{"formula": "bare Mo(110) slab", "case": "reaction AlEt3 → C6H14Al* + H* (by C-H scission; AlEt3 = triethylaluminium) at a full inhibitor layer of butanethiol (bound by BuSH → C4H9S* + ½ H2; 5.9 per nm²), less one molecule per cell,, 1.54 nm² supercell", "xc": "r2SCAN+rVV10", "remark": "an unconfirmed saddle; the inhibitors move aside, over an unknown barrier", "transition-state Bader charge of the reacting Mo atom [e]": 0.35, "transition-state Bader charge of the reacting C atom [e]": -0.79, "transition-state Bader charge of the reacting H atom [e]": -0.21}